First-principles data

HSE06 ΔSCF on r2SCAN geometries predicts that a Zn atom (with a share of the trapped electrons; neighbours O at 1.95, 2.06 and 2.10 Å; nearest metal Zn at 2.42 Å; 2.85 Å from the defect) at interstitial H (charge -1; as a hydroxyl; nearest metals Zn at 2.6 Å, Zn at 2.7 Å, Zn at 2.9 Å, Ga at 3.0 Å and In at 3.2 Å) in amorphous In-Ga-Zn oxide (In:Ga:Zn = 1:3:6) (remark: not checked against measurements; a learned potential made the glass; it may ionize in a larger cell; metals trap two of the electrons, and in HSE06 such forms are almost never as stable as charge +1; without the cell's charged background, about 0.2 eV higher per unit of positive charge) has a core-electron binding energy shift ΔCEBE of Zn 2p from the Zn mean in the defect-free film of -0.29 eV.
rev-vdW-DF2 predicts that the band of the Si-Cl stretch of Cl bonded to Si (one mode per cell) at the reacting site after the step O-H* + SiMe3Cl → O-SiMe2Cl* + CH4 on amorphous SiO2 with 4.1 OH per nm² (1.5 nm² cell) (remark: not checked against measurements; one small patch, and a learned potential made the glass; the product may have lower forms; less sure, as it couples to atoms that were held) has an infrared intensity per cell for polarization perpendicular to the surface of 2.9 km/mol.
optB88-vdW//rev-vdW-DF2 gives the H-transfer step from adsorbed Mo(CH2CHCHCH2)3 to the Mo(110) surface, Mo(CH2CHCHCH2)3* → Mo(CH2CHCHCH2)2(CH2CHCHCH)* + H* (remark: this method puts whole depositions too far uphill) a ΔEr (each adsorbed species calculated separately) of -1.09 eV.
optB88-vdW//rev-vdW-DF2 gives Al(CH3CH(CH2)CH3)2 adsorbed on Al/Cu-terminated η2-CuAl(001) (axes b < c < a) (remark: the same calculation in rev-vdW-DF2 missed its lab check) a formation energy E_f with respect to solid aluminum and gaseous CH4 and H2 of 3.78 eV.
BEEF-vdW on rev-vdW-DF2 geometries predicts that an ordered monolayer of the alcohol C4H10O (R-OH → RO* + ½ H2, R = butyl) on bare Au(111) (remark: not checked against measurements; without the herringbone reconstruction; a small difference, which magnifies errors) has a ΔE per added molecule (3.92 → 4.58 molecules/nm², ΔE < 0 favorable) of 0.4 eV and a ΔE per added molecule (4.58 → 5.49 molecules/nm², ΔE < 0 favorable) of 1.8 eV.
r²SCAN predicts that an O atom (bonded to 1 In and 2 Ga; 2.60 Å from the defect) at interstitial H (charge +1; as a hydroxyl; nearest metals Ga at 2.4 Å, Ga at 2.6 Å, Ga at 2.9 Å, Ga at 2.9 Å and In at 3.1 Å) in a-In-Ga-O (cation ratio In:Ga = 1:5) (remark: such values missed their lab check; a learned potential made the glass; includes a lasting rearrangement of the glass; the sign means little, as η is near 1) has a ¹⁷O QCC (C_Q) of -5.44 MHz and an asymmetry parameter of the nuclear quadrupole interaction of 0.94.
r²SCAN gives a vanadium dopant on a Si site in CoSi2 (space group Fm-3m, #225) (remark: not checked against measurements) a solution energy of V relative to bulk V and bulk Si of 0.07 eV.
DD-PBE0 on HSE06 geometries gives interstitial Ti in zinc-blende GaAs (space group F-43m) (charge +1, spin 3/2, about Td symmetry, nucleus: Ga with 4 As at 2.45 to 2.46 Å, 8.39 Å from the atom with the most spin, mean of 24 alike) a ∫(ρ↑ − ρ↓) dV over the atom's Voronoi cell of 0.002 electrons.
PBEsol ΔSCF on r2SCAN+rVV10 geometries predicts that a C atom (bonded to 3 H and C; C-C 1.48 Å) of intact adsorbed acetylacetone (enol) on hydroxylated anatase TiO2(001) surface (4.7 terminal OH/nm²) (coverage 0.78 per nm²) (remark: the real surface's full reconstruction is left out) has a binding energy Eb of the carbon 1s level with respect to the vacuum level of the surface without adsorbates (calibrated to one measured line) of 291.09 eV.
optB88-vdW on rev-vdW-DF2 geometries gives an ordered monolayer of the thiol C11H25NS (R-SH → RS* + H*, R = 11-aminoundecyl, H* on a surface anion) on ZrO2(-111) (monoclinic, clean surface) (2.25 molecules per nm², 1 per cell) (remark: this kind of calculation missed its lab check; such changes were mostly too negative) a vacuum level shift ΔE_vac on coating, excluding band bending of -1.38 eV.
ωB97M-V/SMD//B3LYP-D4 gives the third transition state in the aqueous cleavage of the Si-Si bond of SiF2-Si on an edge of a ten-atom cage cut from silicon and capped with H, as on a (100) face (a cluster model of silicon) by HF with H3O⁺ (3 further explicit waters, etchant at 1 mol/L, its parts already together, associative path; at this point: 2 H transfers) an IAO atomic charge at the Si centre of 1.70 e and a partial charge on the leaving silicon from intrinsic atomic orbital analysis of -0.35 e.
r2SCAN with half a core hole gives an O atom (neighbours Ga at 1.80 Å (which has 3 O), Ga at 1.95 Å (5 O), Zn at 1.95 Å (4 O); 2.7 Å from the defect) at an O vacancy (charge +2; the missing O was bonded to 1 In, 1 Ga and 1 Zn; nearest metals Ga at 2.4 Å, Zn at 2.6 Å, In at 2.6 Å, Ga at 2.8 Å and Ga at 2.9 Å) in amorphous phase of In-Ga-Zn-O with 1:4:1 cation stoichiometry (1 eV broadening, energy scale calibrated to ZnO's measured peak) (remark: not checked against measurements; a learned potential made the glass) an O K-edge XAS peak cross-section (1st of 4 peaks) of 0.99 Mb, an O K-edge absorption cross section at the 2nd of 4 peaks of 0.98 Mb, an O K-edge XANES peak cross-section (peak 3 of 4) of 0.88 Mb and an oxygen K-edge X-ray absorption cross section at peak 4 of 4 of 0.55 Mb.
r2SCAN on r2SCAN+rVV10 geometries predicts that a Zr atom (bonded to 4 N, and to Cu of the surface) of intact adsorbed Zr(NEtMe)4 on bare Cu(111) (coverage 0.67 per nm²) has a net Bader charge of the zirconium atom in the ground state of 2.28 e, a Bader atomic charge q(Zr) in the core-hole final state, hole charge counted of 2.09 e and an increase in the adsorbate's Bader electron population with the core hole (an overestimate of the charge transfer) of 0.75.
r2SCAN ΔSCF on r2SCAN+rVV10 geometries gives a surface Ta atom (bonded to 5 N, and to N of the adsorbate; 0.6 Å below the adsorbate-free surface's top heavy atom; one of 2 alike) beside intact adsorbed SiH(NMe2)3 on structurally distorted (100)-oriented cubic TaN with a bare surface (coverage 0.65 per nm²) (remark: its lab check passed, but had no case like this; the thin slab distorts; the surface is metastable, as it has a lower form; the slab is probably too thin, so it may be 0.4 eV off; its calibration, in a metal, may not carry over) a Ta 4f7/2 BE (vs. EF, one-point calibration to experiment) of 23.80 eV.
PBEsol ΔSCF on r2SCAN geometries predicts that a Mo atom (bonded to 1 O at 2.23 Å and 10 Mo at 2.65 to 3.26 Å; 3.1 Å from the defect's centre; in the electrode's outer plane) at H on O's site (1.8 Å into the monoclinic HfO2(010) from the electrode's outer plane) in a stack of monoclinic HfO2(010) with molybdenum(110) top and bottom electrodes (remark: atoms' shifts narrowly missed their lab check; one small model of the interface; atoms move off their sites) has a ΔEB(Mo 3d) relative to the same atom in the defect-free system of -0.22 eV, a contribution of initial-state effects to the molybdenum 3d XPS shift compared with the same atom without the defect of -0.29 eV and a final-state contribution to the Mo 3d core-level shift relative to the same atom without the defect of 0.07 eV.
r²SCAN gives W substituting for Ru at the RuAl(110)/N-terminated TiN(111) coincidence interface (one solute atom per 1.64 nm², matched at 13:21 surface cells, rotated by 11.3°, TiN strained by 1.7% and -1.2%) (remark: not checked against measurements; an idealized interface, with no sites tried inside the TiN; the host has moments that may be an artifact) a segregation energy at the TiN fracture surface relative to substitutional solute in bulk RuAl (negative if favourable) of -1.28 eV.
r2SCAN on HSE06 geometries gives the H_i–Ga_Si complex in 4H-SiC (space group P6_3mc, #186) (4H polytype, charge -1, spin 1/2, on the quasi-cubic site of Si, about Cs symmetry, nucleus: Ga with 4 C at 1.99 to 2.01 Å, part of the defect, 2.42 Å from the atom with the most spin) (remark: this charge is never the stable one) a ⁶⁹Ga quadrupolar coupling constant CQ of -3.53 MHz and a ∫(ρ↑ − ρ↓) dV over the atom's Voronoi cell of 0.008 electrons.
rev-vdW-DF2 predicts that H2 dissociation (H2* → 2 H*) on Ir(111) with 7.8 preadsorbed NH per nm² (1.03 nm² cell) (remark: this method missed its lab check on clean surfaces' barriers; the layer has a lower arrangement that the search missed; the barrier may be too high, as the path starts above the reactants' lowest state; counts from the reactant's rearranged layer; the top may be too high, as its layer is in a higher form than the reactant's; the saddle is mainly another motion than the bond's breaking; the clean surface's value is doubtful) has a ΔETS relative to the clean surface (gas-phase reference for both) of 0.51 eV.
PBEsol with a finer k-mesh on r2SCAN+rVV10 geometries predicts that a shorted capacitor of wurtzite ZnO (0001) between W(110) electrodes (8 cation planes thick, bcc W strained to fit the film, single domain) (remark: the same calculation in HSE06 missed its lab check; an interface reacted; sensitive to the k-mesh; a band edge is near the Fermi level in r2SCAN+rVV10, so carriers may spill into the film) has an electron barrier height for polarization directed away from the interface of -1.01 eV, an EC − EF at the interface that the polarisation points towards of -0.76 eV, a hole barrier height for polarization directed away from the interface of 1.72 eV and a p-type SBH (polarization into the interface) of 1.46 eV.
r²SCAN predicts that Be on P's site in MoP (space group P-6m2) has a q_Bader(Be) of 1.16 e, a Be magnetic moment of 0 μB, a relaxation volume of -3.3 Å3, a shortest Be-Mo interatomic distance of 2.46 Å and a shortest Be-P interatomic distance of 3.15 Å.
r²SCAN predicts that the Te_Si–Pt_Si complex in Si (net spin 0 μB at charge +2 and 1 μB at charge +1) has a mass-weighted structural difference ΔQ = (Σ mi ΔR_i²)^½ between charge states +2 and +1 of 1.84 amu^½ Å and a largest single-atom relaxation between charge states +2 and +1 of 0.10 Å.
r2SCAN+rVV10 predicts that a neutral B atom on In's site in clean InN(0001) surface with indium adatoms in a (2×2) arrangement (1.30 nm² cell) has an average length of the B–host bonds at a top-layer threefold site of 1.52 Å and a fifth-layer mean B–host bond length of 1.67 Å.
r2SCAN on HSE06 geometries gives the S_O–C_O complex in m-HfO2 (charge +1, spin 1/2, on the O site with 3 Hf at a mean 2.08 Å and the O site with 3 Hf at a mean 2.08 Å, about C1 symmetry, nucleus: S with 1 C at 1.72 Å and 4 Hf at 2.42 to 3.06 Å, part of the defect, 1.72 Å from the atom with the most spin) (remark: the isotropic part lacks core polarization) an isotropic ³³S hyperfine constant of 2.66 MHz and a b(³³S) [A∥ = a + 2b] of 9.67 MHz.
rev-vdW-DF2 gives the transition state for diffusion of C into the Al-terminated γ-TiAl(110) surface (indices of the four-atom cell, 1.5 C atoms/nm², between its most stable site up to 2.15 Å deep and that 2.15 to 5 Å deep) (remark: a whole plane shifted sideways, so it may depend on the slab's size) a maximum host-atom displacement Δr_max of 0.60 Å and an elastic energy of the host crystal of 1.65 eV.